BAl₃P₃As (space group Pmm2) by HSE06 => theoretical band-gap energy 1.56 eV
Fr2MnCdBrCl5 (space group Cm) by r2SCAN+rVV10 => E_form -1.89 eV per atom
calcium trisulfide (space group Aea2), on the lattice of SrS3 by PBEsol+D3 => lowest Γ-point phonon frequency excluding acoustic modes (imaginary reported as negative) -48.11 1/cm
TlO₃Cl (space group R3m) by HSE06 => theoretical smallest valence-to-conduction band gap at the same k-point 5.665 eV
MgHg₃S₂Te₂ (space group Pm), -0.8% biaxial strain in the (001) plane by SevenNet-l3i5 (machine-learned potential) => volume per atom 30.7 Å³/atom
Be₂Zn₂TeSe₃ (space group Pm), +2% biaxial strain in the (100) plane by optB88-vdW => energy relative to the unstrained structure 7.020 meV per atom, ⟨σ∥⟩ (tension positive) 2.528 GPa
Ag₂CdSiSe₄ (space group Pmn2₁) by HSE06 => theoretical band-gap energy 1.46 eV
K₂LaYO₄ (space group P2/m), +1.12% shear strain between [010] and [001] by r2SCAN => lowest Γ-point phonon frequency excluding acoustic modes (imaginary reported as negative) 86.77 1/cm, mean electronic dielectric constant ε∞ 3.415, mean long-wavelength refractive index 1.848